First-principles data

C₄Ge₂Pb₃Si₃ (P3m1, #156) (under uniaxial strain of -3% in the [1-100] direction) was studied in LDA, where its density of states within about 0.4 eV of the Fermi level equals 0.189 states/eV per atom.
ordered Mg₀.₇₅Zn₀.₂₅O (R-3m, #166) was studied in r2SCAN, where its calculated band gap equals 3.82 eV.